## Si(001)-(2×1)-Cl surface with the in-plane lattice strained −3.0% from its unstrained value, reaction C (second layer) + Si (top layer) → C (top layer) + Si (second layer) (direct exchange between the top two layers; the two bonded atoms swap places directly, with no adatom or vacancy to help), 2.22 nm² surface cell
transition-state theory on rev-vdW-DF2//r2SCAN+rVV10 results
remark: not checked against measurements
log10(k/s⁻¹) at 400 °C: -12.2
log10(k/s⁻¹) at 600 °C: -6.3
log10(k/s⁻¹) at 800 °C: -2.6
log10(k/s⁻¹) at 1000 °C: 0.0

## amorphous InGaZnO4 of low density (5.53 g/cm³), O atom (bonded to 2 In and 2 Zn; 3.85 Å from the defect) at interstitial H (charge -1; as a hydroxyl; nearest metals Zn at 2.5 Å, Zn at 2.5 Å, In at 2.6 Å, Ga at 2.7 Å and Ga at 2.9 Å)
DFT-r2SCAN results
remark: not checked against measurements; a learned potential made the glass; metals trap two of the electrons, and in HSE06 such forms are almost never as stable as charge +1; without the cell's charged background, about 0.2 eV higher per unit of positive charge; with the core hole its sign may differ
initial-state O 1s core-level binding energy shift relative to the O average in the defect-free film: 0.39 eV
O 1s binding energy shift without final-state effects, relative to the same atom in the absence of the defect: 0.23 eV

## non-crystalline In–Ga–Zn oxide with [In]:[Ga]:[Zn] = 1:3:6, O atom (neighbours Ga at 1.78 Å (which has 3 O), Ga at 1.85 Å (4 O), Zn at 2.10 Å (5 O); 3.04 Å from the defect) at an O vacancy (charge +1; the missing O was bonded to 1 Ga and 3 Zn; nearest metals Ga at 1.8 Å, Zn at 1.9 Å, Zn at 2.1 Å, Zn at 2.6 Å and Ga at 3.1 Å)
HSE06 on r2SCAN geometries results
remark: a learned potential made the glass; this form is never the stable one in HSE06
Ns↑ − Ns↓ in the atom's PAW sphere: 0.003 electrons
p-orbital spin population in the atom's PAW sphere: 0.046 electrons

## interfacial Ge in the Cu(111)/N-TiN(111) coincidence interface (N-terminated TiN), Γ = 1/0.66 atoms/nm², 4:3 interface supercell, twisted by 30°, TiN lattice strained -2.4% and -2.4%
DFT-PBEsol results
remark: not checked against measurements; an idealized interface, with no sites tried inside the TiN
min E_seg vs. substitutional solute in bulk Cu (E_seg < 0: segregation favored): 0.03 eV

## non-crystalline In–Ga–Zn oxide with [In]:[Ga]:[Zn] = 4:1:1, Ga atom (neighbours O at 1.88, 1.90, 1.92 and 1.96 Å; H at 1.79 Å; nearest metal In at 3.11 Å; 1.79 Å from the defect) at an O vacancy holding one H (charge +1; as H on metal; the missing O was bonded to 2 In, 1 Ga and 1 Zn; nearest metals Ga at 2.0 Å, Zn at 2.2 Å, In at 2.4 Å, In at 2.6 Å and In at 2.8 Å)
HSE06 ΔSCF on r2SCAN geometries results
remark: not checked against measurements; a learned potential made the glass; without the cell's charged background, about 0.2 eV higher per unit of positive charge
ΔEB(Ga 2p) with respect to the pristine-film Ga average: -0.01 eV

## Se–Ba pair (neutral atoms, isolated), head-on approach along the lowest potential curve found, at the stated c.m. energy
scalar-relativistic Hartree-Fock results
remark: not checked against measurements
minimum approach distance at an energy of 1000 eV: 0.686 Å
minimum approach distance at an energy of 3000 eV: 0.4813 Å

## ZrO₂ (Pca2₁), Cr atom occupying a Zr lattice site (Cr_Zr), under the most favourable growth conditions for the dopant, Δμ_Cr = -4.49 eV and Δμ_Zr = -8.99 eV relative to the elemental phases
r2SCAN with HSE06 band edges results
remark: not checked against measurements
energy of formation for net charge +2 with the electron chemical potential at the VBM: -1.09 eV
energy of formation for net charge +1 with the electron chemical potential at the VBM: -0.13 eV
energy of formation for net charge 0 with the electron chemical potential at the VBM: 1.39 eV
energy of formation for net charge -1 with the electron chemical potential at the VBM: 3.47 eV
energy of formation for net charge -2 with the electron chemical potential at the VBM: 7.91 eV
ΔHf (EF = E_VBM + Eg/2): 0.72 eV

## Si–N bond cleavage by aqueous HF₂⁻ in the silicon nitride cluster model Si(NHSiH₃)₂(OH)-NHSiH₃, 3 added explicit waters, c(etchant) = 1 mol/L, along the associative path
r2SCAN-D4/SMD//B3LYP-D4 results
remark: this method missed its lab check; the change with temperature is unreliable; ωB97M-V's Si-N barriers are far below those from measured etch rates
per-bond log10 TST rate (rate in s⁻¹) for 1 M etchant at T = 80 °C: 4.2

## O-doped GaAs (F-43m, 6.25% of As sites substituted, 1.4×10²¹ cm⁻³), periodic neutral impurities, r2SCAN lattice of the undoped host, spin-orbit coupling neglected
TASK on r2SCAN geometries results
remark: not checked against measurements; its carriers are neither clearly free nor bound; the conduction band edge is ill-defined
energy of the lowest split conduction-band-edge level in the doped crystal relative to the undoped edge: -1.296 eV
spectral weight (split conduction band edge, lowest level): 54 %
conduction band edge shift ΔEc on doping (second-lowest split level): 0.935 eV
spectral weight carried by the second-lowest level arising from the conduction-band-edge splitting: 34 %

## non-crystalline In–Ga–Zn oxide with [In]:[Ga]:[Zn] = 5:1:6, O atom (bonded to 2 In and 2 Zn; 2.74 Å from the defect) at interstitial H (charge -1; as a hydroxyl; nearest metals Zn at 2.3 Å, Zn at 2.4 Å, In at 2.7 Å, In at 2.7 Å and In at 3.1 Å)
HSE06 on r2SCAN geometries results
remark: such values missed their lab check; a learned potential made the glass; metals trap two of the electrons, and in HSE06 such forms are almost never as stable as charge +1; includes a lasting rearrangement of the glass
NQCC C_Q for ¹⁷O: -2.17 MHz

## gas-phase reaction SiMe3(NHSiMe3) → SiMe2(NHSiMe3) + Me
CCSD(T)//PBE0-D3(BJ) results
bond dissociation energy at 298 K (as an enthalpy): 383.2 kJ/mol

## ZB InP, Sb atom occupying a P lattice site (Sb_P), charge-neutral
DFT-HSE06 results
on-site IFC of Sb (isotropic): 10.7 eV/Å²

## gas-phase MoOClBr fragmenting into MoOCl and atomic bromine
ωB97M-V//ωB97X-D3(BJ) results
remark: not checked against measurements
bond dissociation energy at 0 K: 3.71 eV

## Si₂₇C₁₈O₄₅H₅₄ model of porous organosilicate glass (SiCOH) with two methyls for every three silicon atoms, one HF molecule, energetically preferred site in one glass model, centered 2.54 Å from the nearest atom of the unperturbed network, closest approach H–O at 1.69 Å
PBE0-D3(BJ) on r2SCAN+rVV10 geometries results
remark: not checked against measurements; the glass is a bond-switching model
insertion energy (from the gas phase, negative when bound): -0.46 eV

## CHC* dissociation into CH* and C* on Ni(111)
harmonic transition-state theory on r2SCAN+rVV10//rev-vdW-DF2 results
remark: the same calculation in rev-vdW-DF2 missed its lab check on barriers
log10 k_fwd (s⁻¹) at 200 °C: -2.8
log10 k_fwd (s⁻¹) at 300 °C: -0.1
log10 k_fwd (s⁻¹) at 400 °C: 1.8
300 °C reverse rate constant per site at unit coverages, log10(k/s⁻¹): 5.8

## zinc-blende ZnS (F-43m), Sn on Zn's site, net spin 0 μB at charge +2 and 1 μB at charge +1
DFT-HSE06 results
(2+/1+) defect level above the top of the valence band: 1.63 eV
(2+/1+) defect level below the bottom of the conduction band: 1.74 eV

## NH₃(a) → NH₂(a) + H(a) on the Mo(110) surface with a preadsorbed fluorine density of 7.1 atoms/nm², surface cell area 1.12 nm²
r2SCAN+rVV10//rev-vdW-DF2 results
remark: the same calculation in rev-vdW-DF2 missed its lab check on clean surfaces' barriers; the barrier may be too high, as the path starts above the reactants' lowest state; the layer rearranges into a higher form than its reference, and a lower one may exist
activation energy from the adsorbed reactant: 0.95 eV
reverse activation barrier from the separately adsorbed products: 1.45 eV
transition-state destabilization relative to the clean surface, both energies referenced to the gas (positive = less stable): 0.17 eV

## non-crystalline In–Ga–Zn oxide with [In]:[Ga]:[Zn] = 2:1:3, In atom (neighbours O at 2.07, 2.08, 2.15, 2.18 and 2.25 Å; nearest metal Zn at 2.97 Å; 4.83 Å from the defect) at an O vacancy (charge +1; the missing O was bonded to 1 In and 2 Zn; nearest metals Zn at 1.6 Å, In at 2.0 Å, Zn at 2.5 Å, Zn at 3.3 Å and Zn at 3.4 Å)
DFT-r2SCAN results
remark: a learned potential made the glass; the structure isn't a minimum in HSE06; it may ionize in a larger cell; this form is never the stable one in HSE06
Ns↑ − Ns↓ in the atom's PAW sphere: 0.003 electrons
p-orbital spin population in the atom's PAW sphere: 0.001 electrons
on-site d spin population (PAW sphere): 0.000 electrons

## the gas-phase reaction HfI4 + SiF(OH)(OSiH3)2 → Hf(OSiF(OSiH3)2)I3 + HI, second reactant: a molecular model of a silanol beside a fluoride; surface modeled: silica
transition-state theory with Eckart tunneling on PBE0-D3(BJ)//ωB97X-D3(BJ) results
remark: not checked against measurements; another of the model's groups binds in the highest saddle, which may lie too low
log10 of the high-pressure-limit rate constant (cm³ molecule⁻¹ s⁻¹) at 100 °C: -17.1
log10 of the high-pressure-limit rate constant (cm³ molecule⁻¹ s⁻¹) at 200 °C: -17.1
log10 of the high-pressure-limit rate constant (cm³ molecule⁻¹ s⁻¹) at 300 °C: -17.0
log10 of the high-pressure-limit rate constant (cm³ molecule⁻¹ s⁻¹) at 400 °C: -16.9

## dissociative electron ionisation of an isolated ReO₃Cl molecule into ReO₃⁺, atomic chlorine and 2 outgoing electrons
r2SCAN-D4//ωB97X-D3(BJ) results
remark: not checked against measurements
thermochemical threshold at 0 K: 14.85 eV

## indium-doped Si₃Ge (P-4m2) containing 2.5×10²⁰ cm⁻³ of substitutional In_Ge (2.08% of that sublattice), neutral dopants arranged periodically in an ordered alloy, fixed undoped r2SCAN cell, without spin-orbit interaction
TASK on r2SCAN geometries results
remark: not checked against measurements
E_VBM − EF: 0.187 eV
Fermi level position below the conduction band minimum: 0.859 eV

## Y-doped tetragonal (P42/nmc) HfO₂ with Y on 18.8% of cation sites and compensating vacancies on 4.69% of O sites, zero external stress, random alloy modelled by one Hf₂₆Y₆O₆₁ SQS
r2SCAN+rVV10 results
remark: the tetragonal cell is distorted, and is tetragonal only on average; nearer to cubic than to tetragonal
pseudocubic short-axis length: 5.106 Å
middle pseudocubic lattice parameter: 5.115 Å
length of the longest pseudocubic cell edge: 5.138 Å

## a regular As-As bond near the interface of Al2O3 on As-terminated GaAs(001), 1.0 Å into the GaAs from interface 1, the upper As-terminated (001) face of GaAs against Al2O3, total charge 0, reaction: As-As + H2O → As-OH + H-As
DFT-r2SCAN results
remark: one path at one site in one model; an end point may not be fully relaxed; not checked against measurements
reaction energy, ΔE: 1.26 eV

## α-cristobalite SiO2(101) with 4.9 single silanols per nm², reaction O-TaCl4* + GeH4 → O-TaHCl3* + GeH3Cl (ligand swap with a co-reactant; following O-H* + TaCl5 → O-TaCl4* + HCl; the grafted Ta is bonded to one O and one OH of the surface), 1.63 nm² cell
transition-state theory on HSE06-D3(BJ)//r2SCAN+rVV10 results
remark: not checked against measurements; the products lie above the transition state
log10 of the rate constant in s⁻¹ from the adsorbed state at 300 °C: 2.8
log10 of the rate constant in s⁻¹ from the adsorbed state at 400 °C: 4.1

## Si–H bond-breaking reaction of the model silicon cluster SiH₂(SiH₃)-H with water in the aqueous phase, microsolvated by 3 additional waters, in pure water, direct adduct-free channel
PBE0-D3(BJ)/SMD//B3LYP-D4 results
remark: this method missed its lab check
Gibbs energy of activation at 25 °C taken as the largest increase from the reactants or any preceding minimum: 119.1 kJ/mol
log10 of the per-bond transition state theory rate in s⁻¹ at 25 °C in pure H2O: -8.1

## Ru (P63/mmc), slip by 1/3[-12-10] on (10-10), under 2% tensile biaxial strain in the plane
RPBE on r2SCAN geometries results
remark: not checked against measurements
γ_usf, relaxed parallel as well as perpendicular to the slip plane: 1088 mJ/m²

## Si (Fd-3m), cleavage through a sheet of interstitial N in the (111) plane, 1.95 N per nm² or 1 per 4 primitive cells of the plane, neutral cell, cut between atomic planes 2.36 Å apart, with N in the crystal before cleaving
DFT-r2SCAN results
N Bader charge: -2.37 e
shortest N-Si interatomic distance: 1.716 Å
magnetic moment on the N atom: 0.05 μ_B
sheet-normal dilatation: 0.04 Å

## CaNiN (P42/mmc), r2SCAN structure
PBEsol + Boltzmann transport with a constant mean free path results
remark: not checked against measurements
orbital contribution to the transverse MR ratio (3-axis avg., B·λ = 100 T·nm): 1.0 %
orbital contribution to the transverse MR ratio (3-axis avg., B·λ = 1000 T·nm): 26 %
longitudinal orbital magnetoresistance Δρ/ρ at Bℓ = 100 T nm, averaged over three axes: 0.40 %
longitudinal orbital magnetoresistance Δρ/ρ at Bℓ = 1000 T nm, averaged over three axes: 4.9 %

## phosphorus-doped 4H-SiC (P6_3mc) containing 3.0×10²¹ cm⁻³ of substitutional P_C (6.25% of that sublattice), periodically repeated neutral dopants, h site coordinated by 4 Si, r2SCAN lattice constants of the pristine host, site symmetry 3m, no SOC
HSE06 on r2SCAN geometries results
remark: not checked against measurements; another form is close in energy, and other methods may prefer it; its carriers are neither clearly free nor bound; the conduction band edge is ill-defined
energy of the lowest split conduction-band-edge level in the doped crystal relative to the undoped edge: -1.495 eV
spectral weight (split conduction band edge, lowest level): 17 %
conduction band edge shift ΔEc on doping (second-lowest split level): -0.160 eV
spectral weight carried by the second-lowest level arising from the conduction-band-edge splitting: 14 %
doping-induced shift of the third-lowest CBM sublevel: -0.060 eV
spectral weight of the third-lowest level into which the conduction band edge splits: 47 %

## RuTi (Pm3̄m), W atom occupying a Ru lattice site (W_Ru), rich conditions defined by equilibrium with the elemental solids or by vacancy formation energies falling to zero, other intermetallic or compound phases disregarded
PBEsol on r2SCAN geometries results
remark: not checked against measurements
heat of solution of bulk tungsten at the Ru-rich limit: 1.29 eV
heat of solution of bulk tungsten at the Ti-rich limit: -0.22 eV

## ZnO (P63mc) with La on 6.25% of the Zn sites (2.6×10²¹ cm⁻³), periodic array of neutral dopants, at the undoped r2SCAN lattice, no spin-orbit coupling
TASK on r2SCAN geometries results
remark: not checked against measurements; the Fermi level is uncertain
Fermi level position above the CBM: 1.648 eV

## GaAs (F-43m), ordered alloy with P on 1 of 8 As sites, neutral Ga8As7P cell of symmetry F-43m, in tension along [111], other stresses relaxed
DFT-r2SCAN results
energy relative to the unstrained structure at 1% tensile strain: 1.0 meV/atom
energy relative to the unstrained structure at 2.5% tensile strain: 6.0 meV/atom
energy relative to the unstrained structure at 5% tensile strain: 23.7 meV/atom
energy relative to the unstrained structure at 7.5% tensile strain: 51.3 meV/atom
energy relative to the unstrained structure at 10% tensile strain: 87.1 meV/atom
energy relative to the unstrained structure at 12.5% tensile strain: 128.9 meV/atom